First-principles data

HfMg2N2P2Ti (#2) by DFT-r2SCAN => calculated band gap 0.0 eV
Ca3Ga2Pt4 (#12) by HSEsol => calculated band gap 0.0 eV
CdCl6CsSc (#149), (11-20) facet, t_film = 13.3 Å by DFT-HSE06 => calculated band gap 4.9 eV
C3N2Zr8 (#12), (110) facet, t_film = 5.6 Å by DFT-HSE06 => calculated band gap 0.0 eV
MgNiSc, thin (001)-oriented layer, ~8 Å thick, indexed on the ordered crystal's axes by DFT-r2SCAN => calculated band gap 0.0 eV
CCo2 (#58) by DFT-r2SCAN => calculated band gap 0.0 eV
BaCaZnBi2 (Cmc21), (100) surface, 9.5 Å film by DFT-PBEsol => calculated band gap 0.4 eV
AgScSeSrTe2 (#36) by r2SCANh => calculated band gap 1.3 eV